delafossite AgNiO2 [R-3m]
functional: r²SCAN
magnetization M: 0.25 μB per atom

Co2AgAl2 [I4/mmm]
functional: r²SCAN
magnetization M: 0.54 μB per atom

RuCo4Ni [Amm2], (110) facet, d_slab = 4.3 Å
functional: PBEsol
magnetization M: 1.31 μB per atom

Fe3Sn, (10-10)-oriented slab, approx. thickness 9 Å, Pb instead of the outermost Sn
functional: PBEsol
magnetization M: 1.67 μB per atom

CuAlF6 [R-3], (11-20) facet, d_slab = 4.8 Å
functional: r²SCAN
magnetization M: 0.00 μB per atom

Gd3Ag3Si2Ge [P-62m]
functional: PBEsol
magnetization M: 2.35 μB per atom

Mn8Fe3NiAs4 [P-43m]
functional: r²SCAN
remark: doubtful
magnetization M: 0.87 μB per atom

Mn2Rh3Ge, (010)-oriented slab, ~13 Å thick, indexed on the ordered crystal's axes, outermost Mn replaced by Cr
functional: HSEsol
magnetization M: 1.51 μB per atom

NbCoNiAl [F-43m]
functional: PBEsol
magnetization M: 0.20 μB per atom

V2Pd5 [C2/c], (001) facet, d_slab = 7.0 Å
functional: PBEsol
magnetization M: 0.08 μB per atom

Rh4Co [C2/m]
functional: LDA
magnetization M: 0.38 μB per atom

Mn3Fe4 [C2/m], (110) facet, d_slab = 7.6 Å
functional: PBEsol
magnetization M: 1.64 μB per atom

U2Pt2In [P42/mnm]
functional: r²SCAN
magnetization M: 0.81 μB per atom

CoNiAl6 [R3m], (11-20) facet, d_slab = 6.9 Å
functional: BEEF-vdW
magnetization M: 0.22 μB per atom

Fe9Se2S6 [I4/mmm]
functional: HSE06
remark: doubtful
magnetization M: 1.43 μB per atom

FeCo4Ge, (100)-oriented slab, ~15 Å thick, indexed on the ordered crystal's axes, outermost Co replaced by Pt
functional: PBEsol
magnetization M: 1.09 μB per atom

In2MnNiO6 [P21/c]
functional: PBEsol
magnetization M: 0.50 μB per atom

TlCuBiCl6 [C2], (100) facet, d_slab = 10.4 Å
functional: r²SCAN
magnetization M: 0.11 μB per atom

Cr6N2AsP [I-42m]
functional: LDA
magnetization M: 0.00 μB per atom

Co2PdNi [P-6m2]
functional: HSE06
magnetization M: 1.28 μB per atom

NbCo3 [Pmmn], (100) facet, d_slab = 8.2 Å
functional: r²SCAN
magnetization M: 0.71 μB per atom

VW, (100)-oriented slab, ~8 Å thick
functional: PBEsol
magnetization M: 0.32 μB per atom

Sc5MnCu4 [P4/mmm]
functional: PBEsol
magnetization M: 0.13 μB per atom

V6Fe7 [R-3m], (10-11) facet, d_slab = 3.9 Å
functional: r²SCAN
remark: doubtful
magnetization M: 1.22 μB per atom